First-principles data

| Compound | System | Functional | Remark | Result |
|---|---|---|---|---|
| C_O near the a-Al2O3/a-InGaZn4O7 interface | 0.3 Å into the amorphous Al2O3 from interface 1 | TASK | one site in one model; a metastable level in HSE06; includes a wider rearrangement of the stack; the same calculation in HSE06 missed its lab check | +4/+3 trap level above the valence band edge of amorphous InGaZn4O7 1.36 eV; +3/+2 trap level above the valence band edge of amorphous InGaZn4O7 1.17 eV; +2/+1 trap level above the valence band edge of amorphous InGaZn4O7 1.89 eV; -1/-2 trap level above the valence band edge of amorphous InGaZn4O7 1.84 eV |
| C on O's site near the interface of amorphous HfO2 on amorphous InGaZn4O7 | 3.7 Å into the amorphous InGaZn4O7 from interface 1 | HISS | one site in one model; one charge is only metastable; includes a wider rearrangement of the stack; an unsure charge correction; the same calculation in HSE06 missed its lab check | +5/+4 trap level above the valence band edge of amorphous InGaZn4O7 -1.71 eV |